Computed values

formula & space group & case & theory & remark & result \\
\hline
Cr4NbZr & #216 & - & r2SCAN & - & average DOS within approximately ±0.2 eV of the Fermi level 0.573 states/eV per atom \\
ZrAgInSn & Pmmm & - & r2SCAN & - & average DOS within approximately ±0.2 eV of the Fermi level 0.345 states/eV per atom; mean magnitude of the group velocity on the Fermi surface 6.519 10⁵ m/s; direction-averaged ωp 5.155 eV; directionally averaged resistivity–mean free path product 15.66 10⁻¹⁶ Ω m² \\
ordered TaSi0.75Ge0.25 & #12 & - & OFR2 & - & average DOS within approximately ±0.2 eV of the Fermi level 0.381 states/eV per atom \\
Ge3C & #160 & - & HISS & - & average DOS within approximately ±0.2 eV of the Fermi level 0.050 states/eV per atom \\
Bi2HfBa & #166 & biaxially strained by +2% in the (0001) plane & optB88-vdW & - & average DOS within approximately ±0.2 eV of the Fermi level 0.233 states/eV per atom; mean magnitude of the group velocity on the Fermi surface 5.085 10⁵ m/s; total energy per atom referenced to zero strain 4.883 meV per atom; average in-plane normal stress (+ tensile, − compressive) 1.183 GPa \\
Tl4AsBi3 & #215 & - & HSE06 & - & average DOS within approximately ±0.2 eV of the Fermi level 0.146 states/eV per atom \\
Sn2AuSb & #166 & biaxially strained by +2% in the (0001) plane & LAK & - & average DOS within approximately ±0.2 eV of the Fermi level 0.413 states/eV per atom; mean magnitude of the group velocity on the Fermi surface 9.652 10⁵ m/s; total energy per atom referenced to zero strain 3.552 meV per atom; average in-plane normal stress (+ tensile, − compressive) 0.929 GPa \\
Cu4NbMg & #216 & lattice parameters set to MgZrCu4 values & LDA & - & average DOS within approximately ±0.2 eV of the Fermi level 0.879 states/eV per atom \\
MgRuY2 & #123 & - & r2SCAN & - & average DOS within approximately ±0.2 eV of the Fermi level 0.591 states/eV per atom; mean magnitude of the group velocity on the Fermi surface 3.785 10⁵ m/s; direction-averaged ωp 3.715 eV; bare in-plane plasma frequency ωp,ab 3.282 eV; Drude plasma frequency for light polarized along c 4.457 eV; directionally averaged resistivity–mean free path product 18.07 10⁻¹⁶ Ω m² \\
ScZrLa2Ge2 & #71 & at 2 gigapascals & r2SCAN & - & average DOS within approximately ±0.2 eV of the Fermi level 1.209 states/eV per atom \\
MgAuCa2 & #123 & lattice parameters set to Ca2AuAg values & r2SCAN & - & average DOS within approximately ±0.2 eV of the Fermi level 0.734 states/eV per atom; mean magnitude of the group velocity on the Fermi surface 5.168 10⁵ m/s \\
Al2Cu2IrPtTi2 & #115 & - & WC & doubtful: the average over energy may be far from the value at the Fermi level itself, and can even change the other way & average DOS within approximately ±0.2 eV of the Fermi level 0.631 states/eV per atom \\